Calculated properties

We ran HSE06 ΔSCF on a Hf atom (bonded to 7 O at 2.04 to 2.26 Å; 6.3 Å into the monoclinic HfO2 from the interface) in a stack of interface model of monoclinic HfO2(001) on a-SiO2 (remark: atoms' shifts narrowly missed their lab check; one small model of the interface; the frozen core made Hf's shifts 21% too large in test molecules) and found that its Hf 4f binding energy shift with respect to the average peak position within the monoclinic HfO2 is 0.00 eV.
We ran HSE06 ΔSCF on r2SCAN geometries on interstitial Hf in monoclinic HfO2 in P21/c (charge 0, atom: Hf with 6 O at 2.11 to 2.73 Å and 3 Hf at 2.58 to 2.85 Å, part of the defect) (remark: such values missed their lab check, which had only other elements; the frozen core may make Hf's shifts 10 to 20% too large) and found that its Hf 4f core-level shift (CLS) referenced to the ideal bulk crystal is -3.47 eV.